reaction Co(Me-amd)2(g) + 2 HCHO(g) → Co(s) + 2 C2H2(g) + 4 HCN(g) + 2 CO(g) + 7 H2(g), Me-amd: N,N'-dimethylacetamidinate by r2SCAN+rVV10//rev-vdW-DF2 (remark: this method missed its lab check, putting depositions too far uphill) → electronic reaction energy 13.24 eV, reaction free energy with each gas at 1 bar (200 °C) 3.56 eV, reaction free energy with each gas at 1 bar (300 °C) 1.94 eV, reaction free energy with each gas at 1 bar (400 °C) 0.29 eV